## gallium nitride (GaN), Fe interstitial, spin-polarized, total moment 4 μB at charge state +2 and 3 μB at charge state +1
HISS results
configuration-coordinate difference ΔQ between the q = +2 and q = +1 equilibrium geometries: 1.86 amu^½ Å
largest shift in atomic position between the relaxed +2 and +1 charge states: 0.13 Å

## rutile GeO2, N-on-O substitution, net magnetization 0 μB (q = +5), 1 μB (q = +4), metastable geometry for q = +5
DD-r2SCAN results
remark: it has rearranged away from the named sites; the same atoms are lower as another defect; an unsure charge correction; from an extrapolated curve; such barriers missed their lab check, and real ones can be far lower
Eb,n (classical, CC diagram, q = +5 before capture): 1.31 eV

## β-Si3N4 in P63/m, Hg on Si's site, charge -1, spin 1/2, about Cs symmetry, nucleus: Si with 4 N at 1.69 to 1.73 Å, 1.69 Å from the atom with the most spin
HSE06 results
site spin magnetisation (Voronoi-cell integration): 0.006 electrons
local s-channel spin population (PAW-sphere projection): -0.001 electrons
net p-electron spin within the atom's projector augmented-wave sphere: -0.001 electrons
d-orbital spin population in the atom's PAW sphere: 0.006 electrons

## N(CH3)2 loss from surface-bound Al(N(CH3)2), with both fragments remaining adsorbed, on Al/Ru-terminated RuAl(110)
harmonic transition-state theory on RPBE//rev-vdW-DF2 results
log10 kf(200 °C) in s⁻¹: -3.6
log10 kf(300 °C) in s⁻¹: -1.0
log10 kf(400 °C) in s⁻¹: 0.8
log10 of the reverse rate coefficient in s⁻¹ per surface site at 300 °C, for unit coverages of the reacting species: 9.3

## Nb(CH3)3Cl2 adsorbed on Si-terminated NbSi2(10-12) precovered with 16.9 Nb per nm², 1.53 nm² cell
optB88-vdW//rev-vdW-DF2 results
remark: the same calculation in rev-vdW-DF2 missed its lab check on clean surfaces; the surface itself rearranges; the layer rearranges into a lower form than its reference; an adsorbed state may be short-lived; it may split as it lands; the layer is metastable
adsorbate binding energy (negative = attractive): -4.93 eV
change in adsorption energy relative to the clean surface (positive = weaker binding): -3.36 eV

## isolated-molecule (gas-phase) reaction Sn(N(CH3)2)4 + CH3OH → Sn(N(CH3)2)3(CH3O) + HN(CH3)2
ωB97X-D3(BJ) results
Sn-O distance (new bond, first product): 1.96 Å
Sn-O Mayer BO (bond formed, product 1): 0.86
Hirshfeld charge q(Sn) in the first product: 0.69 e
r(H–N) for the bond formed in the second product: 1.01 Å
BO_Mayer(H–N) of the new bond in product 2: 0.98

## wz-ZnO:Li,Al with 16.7% Li and 16.7% Al as percentages of all cation sites, zero stress, single Zn32Li8Al8O48 SQS, homogeneous polarization switching via the nonpolar h-BN-like phase
r2SCAN+rVV10 results
remark: this method missed its lab check; real films switch at far lower fields
intrinsic Ec from the steepest slope of the path (forward): 14.1 MV/cm
intrinsic coercive field for backward switching, from the steepest slope of the energy path: 15.8 MV/cm

## non-crystalline In-Zn oxide of metal composition In:Zn = 1:5, O atom (bonded to 1 In and 3 Zn at 1.98 to 2.13 Å) (the higher in coupling of 2 such), defect-free, melt-quenched sample 6
r2SCAN with semicore states results
remark: such values missed their lab check; a learned potential made the glass
¹⁷O quadrupolar coupling constant C_Q: 3.21 MHz

## 4H-SiC in P63mc, As on Si's site next to interstitial C, in its lowest form at each charge
DD-r2SCAN results
remark: the spin is unsure; the pair may not be bound; its two charges lie on unlike sites or axes; not checked against measurements
trap level Et − Ev (+/0): 1.95 eV
pressure coefficient of ε(+1/0) − EV: -8 meV/GPa
pressure dependence of the (+1/0) level depth below EC, d(EC − ET)/dP: 11 meV/GPa

## gas-phase dissociative ionization e⁻ + Sc(OH)(OiPr)2 → Sc(OH)(OiPr)⁺ + OiPr + 2 e⁻
ωB97M-V//ωB97X-D3(BJ) results
remark: not checked against measurements
0 K thermochemical threshold energy: 10.66 eV

## an NbOI2-type monolayer of NbOBr2, at -1% biaxial strain, relaxed from a polar start
HSE06 on r2SCAN+rVV10 geometries results
remark: not checked against measurements
in-plane dipole moment per unit area (2D polarization): 81 pC/m
cation effective charge over the full polar displacement: 10.0 e

## ZrO2 in space group Pca2₁ (No. 29), film orientation (101), biaxial strain +1%, switching mode uniform, path via tetragonal
LDA results
remark: not checked against measurements
transition-state energy for polarization switching, relative to the initial polar state: 34.5 meV per formula unit
½ΔP on switching, c-axis component: 53.8 μC cm⁻²